Computed values

According to B2GP-PLYP-D3(BJ)//ωB97X-D3(BJ), the gas-phase dissociative electron attachment e⁻ + Rh(Me-amd)(cod) → Rh(cod) + Me-amd⁻ (Me-amd: N,N'-dimethylacetamidinato, cod: 1,5-cyclooctadiene) (remark: not checked against measurements) has a 0 K thermochemical threshold energy of 2.37 eV. At the DFT (PBEsol) level, the band of the Si-O stretch of O bonded to two Si (mixed with the O-Si stretch of SiH3 bonded to O; one mode per cell) at the reacting site after the step O-H* + SiH3(NiPr2) → O-SiH3* + HNiPr2 on a-SiO$_2$ with 4.1 surface OH sites per nm² (1.5 nm² cell) (remark: not checked against measurements; one small patch, and a learned potential made the glass; the product may have lower forms) shows a per-cell infrared absorption intensity for light polarized normal to the surface of 140 km/mol.